{"formula": "cubic Bi3Rh3O11 (bismuth rhodium oxide)", "sg": "Pn-3, no. 201", "case": "gap: HSE06", "xc": "Meep, on r2SCAN", "mask's difference in best focus between two pitches [nm]": 5.5, "contrast of the mask's dense lines [%]": 97.3}
{"formula": "orthorhombic Ba2BiAlTe3Se2", "sg": "Pnma, no. 62", "case": "gap: HSE06", "xc": "Meep, on r2SCAN with the gap of HSE06", "mask's difference in best focus between two pitches [nm]": 7.5, "contrast of the mask's dense lines [%]": 95.2}
{"formula": "rhombohedral Co3PtGa5 intermetallic", "sg": "R3m, no. 160", "case": "gap: HSE06", "xc": "Meep, on r2SCAN", "mask's difference in best focus between two pitches [nm]": 5.7, "contrast of the mask's dense lines [%]": 94.9}
{"formula": "orthorhombic Ba9Pb16Zr6Ti2O25Se2S14", "sg": "Fmm2, no. 42", "case": "gap: HSE06", "xc": "Meep, on r2SCAN with the gap of HSE06", "mask's difference in best focus between two pitches [nm]": 6.8, "contrast of the mask's dense lines [%]": 98.2}
{"formula": "triclinic Mo4Al3Ge5 (molybdenum aluminum germanide)", "sg": "P1, no. 1", "case": "gap: HSE06", "xc": "Meep, on r2SCAN", "mask's difference in best focus between two pitches [nm]": 6.9, "contrast of the mask's dense lines [%]": 91.6}
{"formula": "Th2Pt2Au2InSn", "sg": "P-3m1", "case": "gap: HSE06", "xc": "Meep, on PBEsol", "mask's difference in best focus between two pitches [nm]": 8.5, "contrast of the mask's dense lines [%]": 93.6}
{"formula": "cubic MnNi4Al3 intermetallic", "sg": "Im-3m, no. 229", "case": "gap: HSE06", "xc": "an index that was given by hand", "remark": "with an index that was given by hand", "mask's difference in best focus between two pitches [nm]": 14.1, "thickness for an optical density of 3 at 193 nm [nm]": 54, "contrast of the mask's dense lines [%]": 92.6, "film's refractive index n at 193 nm": 0.95, "film's extinction coefficient k at 193 nm": 2.09}
{"formula": "orthorhombic BaOs2Si2 (barium osmium silicide)", "sg": "Fddd, no. 70", "case": "gap: HSE06", "xc": "Meep, on r2SCAN", "mask's difference in best focus between two pitches [nm]": 5.2, "contrast of the mask's dense lines [%]": 97.4}
{"formula": "tetragonal RuAl3 intermetallic", "sg": "I4/mmm, no. 139", "case": "gap: HSE06", "xc": "an index that was given by hand", "remark": "with an index that was given by hand", "mask's difference in best focus between two pitches [nm]": 6.2, "thickness for an optical density of 3 at 193 nm [nm]": 48, "contrast of the mask's dense lines [%]": 94.9, "film's refractive index n at 193 nm": 1.91, "film's extinction coefficient k at 193 nm": 2.20}
{"formula": "W3FeB3", "sg": "Cmcm", "case": "gap: HSE06", "xc": "an index that was given by hand", "remark": "with an index that was given by hand", "mask's difference in best focus between two pitches [nm]": 5.3, "thickness for an optical density of 3 at 193 nm [nm]": 38, "contrast of the mask's dense lines [%]": 94.5, "film's refractive index n at 193 nm": 2.40, "film's extinction coefficient k at 193 nm": 2.70}
{"formula": "Ca3Mg2Al4Si4P2", "sg": "C2/m", "case": "gap: HSE06", "xc": "Meep, on r2SCAN with the gap of HSE06", "mask's difference in best focus between two pitches [nm]": 13.6, "contrast of the mask's dense lines [%]": 92.0}
{"formula": "SiSeS", "sg": "P3221", "case": "gap: HSE06", "xc": "Meep, on r2SCAN with the gap of HSE06", "mask's difference in best focus between two pitches [nm]": 10.6, "contrast of the mask's dense lines [%]": 100}